compound & symmetry & case & method & remark & result \\
\hline
ZB AsGa & - & As–vacancy defect pair (As$_\text{Ga}$–Va$_\text{Ga}$), charge -1, atom: As with 3 Ga at 2.40 to 2.42 Å, 2.2 Å from the defect & PBEsol ΔSCF on r2SCAN geometries & such values missed their lab check; one k-point can split like atoms by about 0.3 eV & As 3d core-level binding energy shift from the defect-free crystal -0.83 eV \\
diamond cubic Si & Fd-3m & interstitial As, charge +1, atom: As with 5 Si at 2.23 to 2.86 Å, part of the defect & PBEsol ΔSCF on r2SCAN geometries & such values missed their lab check; one k-point can split like atoms by about 0.3 eV & As 3d core-level shift with respect to As_Si in the +1 charge state -1.02 eV \\
As-terminated In$_{0.5}$Ga$_{0.5}$As(001) capped with Al$_{2}$O$_{3}$ & - & As atom (bonded to 1 As at 2.52 Å, 1 Ga at 2.53 Å and 1 In at 2.63 Å; 1.0 Å into the In0.5Ga0.5As from the interface) in a stack & HSE06 ΔSCF & atoms' shifts narrowly missed their lab check; one small model of the interface; the alloy is an ordered stand-in & As 3d chemical shift from the average binding energy in the bulk-like region of the In$_{0.5}$Ga$_{0.5}$As 0.29 eV \\
HfO$_{2}$/GaAs(110) interface & - & As atom (bonded to 3 Ga at 2.47 to 2.48 Å and 1 Hf at 3.28 Å; 0.7 Å into the GaAs from the interface) in a stack & PBEsol ΔSCF on HSE06 geometries & atoms' shifts narrowly missed their lab check; one small model of the interface & As 3d chemical shift from the average binding energy in the bulk-like region of the GaAs -0.36 eV; As 3d BE shift due to initial-state effects, relative to the average BE inside the GaAs -0.39 eV; final-state contribution to the As 3d core-level shift relative to the mean line inside the GaAs 0.03 eV \\